| crystal | symmetry | system | functional | result |
|---|---|---|---|---|
| monoclinic Mn5Fe | Cm | -0.8% biaxial strain parallel to (100) | HSE06 | density of states within about 0.2 eV of the Fermi level 0.506 states/eV per atom; energy relative to the unstrained cell 1.940 meV/atom; mean in-plane stress, positive in tension -3.939 GPa |
| tetragonal ZrIr2Au | P4/mmm | - | WC | density of states within about 0.2 eV of the Fermi level 0.750 states/eV per atom; mean Fermi velocity 3.448 10⁵ m/s |
| cubic MgPtNiIn | F-43m | external pressure of 4 GPa | TM | density of states within about 0.2 eV of the Fermi level 0.505 states/eV per atom; mean Fermi velocity 6.711 10⁵ m/s |
| orthorhombic Zr2B3 | Cmcm | uniaxial strain ε = +1% along [001] | r²SCAN+SOC | density of states within about 0.2 eV of the Fermi level 0.355 states/eV per atom |
| tetragonal Cu3AsTe4 | I-42m | - | r2SCAN | density of states within about 0.2 eV of the Fermi level 0.324 states/eV per atom |
| trigonal Ir2Cu3Al3 | P3m1 | +0.5% biaxial strain parallel to (0001) | revTPSS | density of states within about 0.2 eV of the Fermi level 0.329 states/eV per atom |
| tetragonal Ru8Si | I4/mmm | uniaxial [110] strain of +2.4%, laterally clamped | r2SCAN | density of states within about 0.2 eV of the Fermi level 0.913 states/eV per atom; uniaxial stress, positive in tension 10.37 GPa |
| orthorhombic YGa | Cmcm | uniaxial strain ε = -2% along [100] | HSE12s | density of states within about 0.2 eV of the Fermi level 0.695 states/eV per atom; mean Fermi velocity 3.510 10⁵ m/s; energy relative to the unstrained cell 2.915 meV/atom; uniaxial stress, positive in tension -1.885 GPa |
| rhombohedral WNb | R-3m | - | AM05 | density of states within about 0.2 eV of the Fermi level 1.175 states/eV per atom; mean Fermi velocity 4.857 10⁵ m/s |
| ZrHfSi | I4/mmm | on the lattice of ZrTiSi | HSE06 | density of states within about 0.2 eV of the Fermi level 0.429 states/eV per atom |
| trigonal Mg2LaAs2 | P-3m1 | - | HSE06 | density of states within about 0.2 eV of the Fermi level 0.286 states/eV per atom |
| Zr3Pd | Pm-3n | - | LDA | density of states within about 0.2 eV of the Fermi level 1.268 states/eV per atom |
| rhombohedral HgIrF6 | R-3 | - | optB86b-vdW | density of states within about 0.2 eV of the Fermi level 0.771 states/eV per atom; spin polarisation near the Fermi level -95.66 %; largest spin moment on one atom 0.693 μB |
| InNi4Ga3 | R-3m | - | LDA | density of states within about 0.2 eV of the Fermi level 0.451 states/eV per atom |
| ω-molybdenum | - | - | SCAN | density of states within about 0.2 eV of the Fermi level 1.288 states/eV per atom; mean Fermi velocity 4.143 10⁵ m/s |
| orthorhombic Mo3Ru3AgAl | Pmm2 | +1.5% [010]/[001] shear strain | WC | density of states within about 0.2 eV of the Fermi level 0.966 states/eV per atom |